Task: estimate the r2SCAN meta-GGA result for the Ta3Sb–SiO2 interface (remark: a learned potential made the glass).
Answer: effective work function 4.490 eV, work function of the parted electrode 4.333 eV and unrelaxed work of separation 0.730 J/m²